First-principles data

Crystal; Symmetry; System; Method; Remark; V/N [Å^3/atom]
BaCa2GaO4F; I4/mcm; -; PBEsol; -; 13
Si2C3; R3m; at 2 GPa; GFN1-xTB (tight binding); doubtful: it relaxed to a cell whose proportions differ from the given one's by over 8%; 10
TiCo8; I4/mmm; uniaxial strain ε = -1.6% along [001]; MEAM (force field); -; 11
Ca2Ni4AgAs3; P-4m2; -; PBEsol; -; 16
ordered Cd0.8Hg0.2Te0.4Se0.6; Cm; biaxially strained by +3% in the (100) plane; PBEsol; -; 32
Al2W2O7; C2/m; -; HSE06; doubtful: the cell's symmetry or starting geometry may have kept it from a lower structure; 11
Li2MgI4; Cmmm; -; PET-MAD-S 1.6+D3(BJ) (machine-learned potential); -; 29
ordered MgAs0.5P3.5; P1; -; r2SCAN; -; 20